Computed values

We ran r2SCAN on the (10-10) surface of Zr2W3Re [P63/mmc] and found that its surface energy is 2.96 J/m2.
We ran r2SCAN+rVV10 on triclinic Cs6Pb5GaBr18 (01-2) [P-1] and found that its surface energy is 0.21 J/m2.
When rhombohedral copper(I) nitrate (11-26) [R-3c] is calculated with r2SCAN+U+rVV10 (remark: may be polar), the surface energy is 0.65 J/m2.
We ran r2SCAN on rhombohedral ScIn3S6 (0001) [R3] and found that its surface energy is 0.27 J/m2.